Computed values

1. cubic InP (space group F-43m), Mg-H pair (Mg_{In}–H_{i}): HSE binding energy Eb for EF at the VBM (positive means attraction) 0.67 eV, binding energy Eb for EF at midgap (positive means attraction) 0.67 eV, binding energy Eb for EF at the CBM (positive means attraction) 0.61 eV, binding energy Eb for neutral defects (positive means attraction) 2.02 eV
2. ZrSiO4 (space group I41/amd), N on O's site next to Y on Zr's site: PBE0 (remark: N_O–Y_Zr(+4) may not be converged; the host may rearrange around N_O–Y_Zr(+4); N_O(+5) can rearrange into a lower defect; N_O(+5) may not be converged; the host may rearrange around N_O(+5)) binding energy Eb for N_{O}^5+ + Y_{Zr}^1- -> (N_{O}-Y_{Zr})^4+ (positive means attraction) 1.90 eV
3. wurtzite AlN (space group P6_3mc), Si-Zr pair (Si_{Al}–Zr_{Al}): HSE binding energy Eb for Si_{Al}^1+ + Zr_{Al}^1+ -> (Si_{Al}-Zr_{Al})^2+ (positive means attraction) -0.48 eV, binding energy Eb for Si_{Al}^1+ + Zr_{Al}^0 -> (Si_{Al}-Zr_{Al})^1+ (positive means attraction) 0.21 eV, binding energy Eb for Si_{Al}^1+ + Zr_{Al}^1- -> (Si_{Al}-Zr_{Al})^0 (positive means attraction) 0.74 eV
4. m-HfO2, S-Zr pair (S_{O}–Zr_{Hf}): HSE (remark: S_O–Zr_Hf(+6) has rearranged away from the named sites; S_O–Zr_Hf(+6) may not be converged; S_O(+8) may not be converged) binding energy Eb for Fermi level at the host's own trapped hole's level (positive means attraction) -0.83 eV
5. diamond cubic Si, H-N pair (H_{i}–N_{i}): r²SCAN binding energy Eb for H_{i}^1+ + N_{i}^1- -> (H_{i}-N_{i})^0 (positive means attraction) 2.53 eV
6. A-La2O3, Sr-Y pair (Sr_{La}–Y_{La}): PBE0 (remark: the host may rearrange around Sr_La–Y_La(+1)) binding energy Eb for Sr_{La}^0 + Y_{La}^1+ -> (Sr_{La}-Y_{La})^1+ (positive means attraction) 0.21 eV
7. zinc-blende GaAs (space group F-43m), As on Ga's site next to Mg on Ga's site: HSE binding energy Eb for EF at the VBM (positive means attraction) 0.56 eV, binding energy Eb for EF at midgap (positive means attraction) 0.38 eV, binding energy Eb for EF at the CBM (positive means attraction) 0.07 eV, binding energy Eb for neutral defects (positive means attraction) 1.17 eV
8. Ge-I, B-Si pair (B_{Ge}–Si_{Ge}): HSE binding energy Eb for EF at the VBM (positive means attraction) 0.02 eV, binding energy Eb for EF at midgap (positive means attraction) 0.02 eV, binding energy Eb for EF at the CBM (positive means attraction) 0.02 eV, binding energy Eb for neutral defects (positive means attraction) 0.02 eV